Simulation summary

Crystal; Space group; Functional; Remark; Result; lab value
Cmc21 BaZnF4(010) on I4/mmm La2O2Te(103); -; r2SCAN+rVV10 with HSE06 band edges; -; "hole barrier from BaZnF4 into La2O2Te -5.30 eV; electron barrier from La2O2Te into BaZnF4 -0.748 eV"; -
R-3m PdCoO2(0001) on P42/mnm FeF2(110); -; r2SCAN+rVV10; -; "smallest cross-interface atomic separation 1.88 Å; potential step due to the interface dipole 3.20 eV"; -
YF3 (yttrium(III) fluoride); #165; DFT-r2SCAN; -; compression modulus 137 GPa; -
R-3 CaSnO3(0001) on P42/mnm TiO2(101); -; r2SCAN+rVV10 with HSE06 band edges; -; "hole barrier from CaSnO3 into TiO2 1.72 eV; electron barrier from TiO2 into CaSnO3 3.15 eV"; -
C54-titanium disilicide; -; DFT-r2SCAN; -; "density ρ 4.12 g cm⁻³; signed distance to the hull of all other phases (positive above) 23 meV per atom; cohesive energy E_c 5.20 eV per atom; density of states at the Fermi level 0.35 per eV per atom"; density = 4.07 g/cm³
titanium tin oxide (Ti3SnO8); #3; DFT-r2SCAN; -; total magnetic moment per atom 0.0 μB/atom; -
hafnium tritelluride (001)/gallium arsenide (110); -; r2SCAN+rVV10; -; "smallest cross-interface atomic separation 3.24 Å; potential step due to the interface dipole -0.318 eV"; -
BaPd(010)/BaPdS2(110); -; r2SCAN+rVV10; this method failed a lab check: work of separation; work of interfacial separation 1.30 J/m^2; -
Zn(0001) on Al-ended V2AlC(0001) (211 MAX structure); -; r2SCAN+rVV10; -; "work of separation (WoS) 1.56 J/m^2; W_adh (upper limit 2 × metal surface energy) 1.15 J/m^2; contact angle (CA) 0 °; interfacial separation 2.46 Å"; -
niobium ditelluride (20-1)/potassium selenide (111); -; r2SCAN+rVV10; this method failed a lab check: work of separation; work of interfacial separation 0.292 J/m^2; -
film of ReTa on amorphous hafnium oxide; -; r2SCAN with HSE06 band edges; "a learned potential made the glass; doubtful"; Schottky barrier height for holes 4.04 eV; -
palladium(111)/lithium chloride (110) (rock salt type) interface; -; r2SCAN+rVV10; this method failed a lab check: a work of adhesion's change between two substrates; "work of separation (WoS) 0.750 J/m^2; W_adh (upper limit 2 × metal surface energy) 0.751 J/m^2; contact angle (CA) 127 °"; -